Simulation summary

With r2SCAN, we obtain for hexagonal BiSnRb (P63mc, No. 186) a mean atomic volume of 41.2 Å^3/atom.

With optPBE-vdW, we obtain for K3AsP2 (C2/c) (remark: doubtful) a hole eff. mass (directional harmonic avg.) of 2.644 m_0.